Simulation summary

Task: estimate the MACE-MPA-0 (machine-learned potential) result for BaSrHf₂O₆ (No. 225).
Answer: ΔE relative to the P4/mmm ordered structure (33% unlike pairs) 3.258 meV per atom